Computed values

formula	symmetry	system	method	remark	result
V₄ZnGeC₂	P6̄m2	-	HSE06 hybrid DFT	-	D(E) averaged from about 0.2 eV below to about 0.2 eV above EF 0.424 states/eV per atom
Pd₆Ge₂Sb	P31m	substitutional Pb on the Sb site (PbSb), site fraction 1/6	DFT (PBEsol)	doubtful	energy of substitution 0.8 eV